Computed values

| Formula | Symmetry | Functional | Remark | Result |
|---|---|---|---|---|
| GaYN2 | R-3m, #166 | GGA-PBEsol | - | hole mass (harmonic mean over directions) 0.671 m_e; shear modulus (Hill average) 45.08 GPa; Young's modulus (Hill average) 125.1 GPa; elastic constant C11 319.3 GPa; elastic constant C12 146.0 GPa |
| AsGa2Al5N8 | P-42m | vdW-DF | doubtful: the gap is so narrow that the bands may be inverted | hole mass (harmonic mean over directions) 1.175 m_e |